Q: What does DFT-r2SCAN give for BaGe7P12 in R-3?
A: The volume is 23.5 Å³ per atom.

Q: What does DFT-r2SCAN give for CaPdSn in Pnma?
A: The volume is 22.7 Å³ per atom.